optB88-vdW//r2SCAN+rVV10 predicts that the reaction Ru(tmm)(CO)3 → RuC6H6O2* + CO* (Ru(tmm)(CO)3 = tricarbonyl(trimethylenemethane)ruthenium) at a full inhibitor layer of butanethiol (bound by BuSH → C4H9S* + ½ H2; 5.0 per nm²), less one molecule per cell, on (110)-oriented Mo with a (2×1) superstructure of O in threefold hollows (one O per two surface Mo atoms) (surface cell area 1.82 nm²) (remark: not checked against measurements; a higher saddle may lie on the way; an unconfirmed saddle; the reference layer relaxed to a lower form) has an apparent barrier (transition state vs. separated reactants) of 1.65 eV, a barrier height measured from the adsorbed state of 2.28 eV and an inhibitor-induced shift in transition-state energy (inhibited minus uninhibited surface, each at its best site) of 2.06 eV. HSE06-D3(BJ)//r2SCAN+rVV10 predicts that the reaction [C6H7N]* + HfCl4 → [C6H7N]·HfCl4* at a full inhibitor layer of aniline (bound by aniline → C6H6N* + H*; 1.7 per nm²) on bare amorphous HfO2 (1.19 nm² cell) (remark: not checked against measurements; an unconfirmed saddle; one patch of a glass that a learned potential made) has an apparent barrier (transition state vs. separated reactants) of -1.18 eV and a barrier height measured from the adsorbed state of 1.48 eV. rev-vdW-DF2//r2SCAN+rVV10 gives the reaction [C4H9S]* + Y(MeCp)3 → MeCp* + [C4H9S]Y(MeCp)2 (Y(MeCp)3 = tris(methylcyclopentadienyl)yttrium) at a full inhibitor layer of butanethiol (bound by BuSH → C4H9S* + ½ H2; 5.6 per nm²), less one molecule per cell, on pristine (100) surface of TiN (surface cell area 1.78 nm²) (remark: not checked against measurements; from a constrained structure, not a true saddle; the reference layer relaxed to a lower form) an apparent barrier (transition state vs. separated reactants) of 4.06 eV. HSE06-D3(BJ)//r2SCAN+rVV10 predicts that the reaction N-H* + HfCl4 → N-HfCl3* + HCl at a full inhibitor layer of phenol (bound by phenol → C6H5O* + H*; 1.7 per nm²) on a-Si₃N₄ with 4.3 NH₂/nm² and 4.3 NH/nm² (surface cell area 1.16 nm²) (remark: not checked against measurements; its edge-sharing tetrahedra may be unusually reactive; one patch of a glass that a learned potential made; the slab has a lower form) has an apparent barrier (transition state vs. separated reactants) of -1.62 eV, a barrier height measured from the adsorbed state of 0.61 eV, an inhibitor-induced shift in transition-state energy (inhibited minus uninhibited surface, each at its best site) of -0.12 eV, an adsorbed-product state energy with respect to the isolated reactants of -2.34 eV and a reaction energy including product desorption, relative to the separated reactants of -1.22 eV. optB88-vdW//r2SCAN+rVV10 predicts that the reaction AlHMe2 → AlC2H6* + H* (AlHMe2 = hydridodimethylaluminium) at a full inhibitor layer of (dimethylamino)trimethylsilane (bound by SiMe3(NMe2) + H* → SiC3H9* + C2H7N; 2.8 per nm²) on non-crystalline SiO₂ with 4.1 surface OH groups per square nanometer (surface cell area 1.45 nm²) (remark: not checked against measurements; one patch of a glass that a learned potential made; the slab has a lower form) has an apparent barrier (transition state vs. separated reactants) of -0.10 eV, a barrier height measured from the adsorbed state of 0.69 eV, an inhibitor-induced shift in transition-state energy (inhibited minus uninhibited surface, each at its best site) of 0.08 eV and an adsorbed-product state energy with respect to the isolated reactants of -2.17 eV. r2SCAN+rVV10 gives the reaction Ru(tmm)(CO)3 → Ru(tmm)(CO)2* + CO* (Ru(tmm)(CO)3 = tricarbonyl(trimethylenemethane)ruthenium) at a full inhibitor layer of pinacolborane (bound by HBpin → BC6H12O2* + ½ H2; 2.5 per nm²) on clean Ru(0001) (surface cell area 1.57 nm²) (remark: not checked against measurements; the inhibitors move aside, over an unknown barrier; the top may be a constrained point on the way into the layer) an apparent barrier (transition state vs. separated reactants) of 2.42 eV and an inhibitor-induced shift in transition-state energy (inhibited minus uninhibited surface, each at its best site) of 6.36 eV. rev-vdW-DF2//r2SCAN+rVV10 predicts that the reaction [C7H8N]* + HfCl4 → Cl* + [C7H8N]HfCl3 at a full inhibitor layer of p-toluidine (bound by toluidine → C7H8N* + ½ H2; 4.0 per nm²) on clean Cu(111) (surface cell area 1.48 nm²) (remark: not checked against measurements; the top may be a constrained point on the way into the layer) has an apparent barrier (transition state vs. separated reactants) of 0.31 eV. r2SCAN+rVV10 predicts that the reaction Mo(cht)(CO)3 → Mo(cht)(CO)2* + CO* (Mo(cht)(CO)3 = tricarbonyl(cycloheptatriene)molybdenum) at a full inhibitor layer of butanal (bound by butanal → C4H7O* + ½ H2; 4.0 per nm²), less one molecule per cell, on clean W(110) (surface cell area 1.48 nm²) (remark: not checked against measurements; a higher saddle may lie on the way; from a constrained structure, not a true saddle; the inhibitors move aside, over an unknown barrier) has an apparent barrier (transition state vs. separated reactants) of -2.65 eV, a barrier height measured from the adsorbed state of 0.55 eV and an inhibitor-induced shift in transition-state energy (inhibited minus uninhibited surface, each at its best site) of 3.43 eV. r2SCAN+rVV10 predicts that the reaction [C4H9O3P]H* + MoCl5 → [C4H9O3P]MoCl4* + HCl at a full inhibitor layer of butylphosphonic acid (bound by BuPO3H2 → PC4H10O3* + ½ H2; 5.2 per nm²) on distorted bare cubic TaN(100) surface (surface cell area 1.54 nm²) (remark: not checked against measurements; the ideal slab's distortion is peculiar to this cell) has an apparent barrier (transition state vs. separated reactants) of 0.46 eV, an adsorbed-product state energy with respect to the isolated reactants of 0.44 eV and a reaction energy including product desorption, relative to the separated reactants of -0.32 eV. rev-vdW-DF2//r2SCAN+rVV10 predicts that the reaction MoCl5 → MoCl4* + Cl* at a full inhibitor layer of (dimethylamino)trimethylsilane (bound by SiMe3(NMe2) → SiC5H14N* + ½ H2; 2.0 per nm²) on bare Rh(111) (0.99 nm² cell) (remark: not checked against measurements; an unconfirmed saddle; its electronic state is in doubt; r2SCAN+rVV10's magnetism here may be an artefact; the inhibitors move aside, over an unknown barrier) has an apparent barrier (transition state vs. separated reactants) of -3.15 eV, a barrier height measured from the adsorbed state of 0.33 eV and an inhibitor-induced shift in transition-state energy (inhibited minus uninhibited surface, each at its best site) of 1.02 eV. rev-vdW-DF2//r2SCAN+rVV10 gives the reaction O-H* + Ru(tmm)(CO)3 → O-Ru(CO)3(tmm·H)* (Ru(tmm)(CO)3 = tricarbonyl(trimethylenemethane)ruthenium) at a full inhibitor layer of bis(dimethylamino)dimethylsilane (bound by SiMe2(NMe2)2 + H* → SiC4H12N* + C2H7N; 2.0 per nm²) on amorphous MoO₃ surface bearing 4.1 OH groups per square nanometer, a model of the native oxide on Mo metal (surface cell area 1.46 nm²) (remark: not checked against measurements; a structure isn't fully relaxed; from a constrained structure, not a true saddle; one patch of a glass that a learned potential made) an apparent barrier (transition state vs. separated reactants) of 1.19 eV, a barrier height measured from the adsorbed state of 1.63 eV and an inhibitor-induced shift in transition-state energy (inhibited minus uninhibited surface, each at its best site) of 1.01 eV. rev-vdW-DF2//r2SCAN+rVV10 gives the reaction Hf(NMe2)4 → Hf(NMe2)3* + NMe2* (Hf(NMe2)4 = tetrakis(dimethylamido)hafnium) at a full inhibitor layer of (dimethylamino)trimethylsilane (bound by SiMe3(NMe2) + H* → SiC3H9* + C2H7N; 2.8 per nm²), less one molecule per cell, on hydroxylated wurtzite ZnO(0001), with 5.6 bridging OH per nm² (1.44 nm² cell) (remark: not checked against measurements; a lower path may exist; a surface atom is drawn up, over an unknown barrier; from a constrained structure, not a true saddle; the polar slab has an unscreened field; the top may be a constrained point on the way into the layer) an apparent barrier (transition state vs. separated reactants) of 0.04 eV and an inhibitor-induced shift in transition-state energy (inhibited minus uninhibited surface, each at its best site) of 2.54 eV. HSE06-D3(BJ)//r2SCAN+rVV10 predicts that the reaction Ru(EtCp)* + H2 → RuH(EtCp)* + H* (with that H on an atom that held the fragment) on O-Ru(EtCp)*-modified a-Al₂O₃ (7.2 OH per square nanometre), the chemisorbed product of O-H* + Ru(EtCp)(dmpd) → O-Ru(EtCp)* + Hdmpd (surface cell area 1.11 nm²) (remark: not checked against measurements; one patch of a glass that a learned potential made; the slab has a lower form) has an apparent barrier (transition state vs. separated reactants) of 0.69 eV and an adsorbed-product state energy with respect to the isolated reactants of 0.00 eV. r2SCAN+rVV10 predicts that the reaction Hf(NMe2)4 → C8H23HfN4* + H* (by C-H scission; Hf(NMe2)4 = tetrakis(dimethylamido)hafnium) at a full inhibitor layer of butylphosphonic acid (bound by BuPO3H2 → PC4H10O3* + ½ H2; 4.8 per nm²) on clean Pt(111) (surface cell area 1.67 nm²) (remark: not checked against measurements; from a constrained structure, not a true saddle; its electronic state is in doubt; other bonds change too) has an apparent barrier (transition state vs. separated reactants) of 4.83 eV, a barrier height measured from the adsorbed state of 6.02 eV and an inhibitor-induced shift in transition-state energy (inhibited minus uninhibited surface, each at its best site) of 8.35 eV. rev-vdW-DF2//r2SCAN+rVV10 predicts that the reaction Ru(C6H6)(chd) → Ru(C6H6)* + chd* (Ru(C6H6)(chd) = (benzene)(1,3-cyclohexadiene)ruthenium) on clean (001) surface of C54-TiSi₂ (surface cell area 1.57 nm²) (remark: r2SCAN+rVV10 missed its lab check on barriers; from a constrained structure, not a true saddle; the slab has a lower form) has an apparent barrier (transition state vs. separated reactants) of -2.08 eV. rev-vdW-DF2//r2SCAN+rVV10 gives the reaction Hf(NMe2)4 → C8H23HfN4* + H* (by C-H scission; Hf(NMe2)4 = tetrakis(dimethylamido)hafnium) at a full inhibitor layer of bis(dimethylamino)dimethylsilane (bound by SiMe2(NMe2)2 + H* → SiC4H12N* + C2H7N; 1.9 per nm²) on disordered RuO2 layer on Ru(0001), with 3.8 OH per nm² (a model of ruthenium's native oxide) (1.57 nm² cell) (remark: not checked against measurements; its electronic state is in doubt; one patch of a glass that a learned potential made) an apparent barrier (transition state vs. separated reactants) of 0.28 eV, a barrier height measured from the adsorbed state of 0.98 eV, an inhibitor-induced shift in transition-state energy (inhibited minus uninhibited surface, each at its best site) of 1.84 eV and an adsorbed-product state energy with respect to the isolated reactants of -1.57 eV.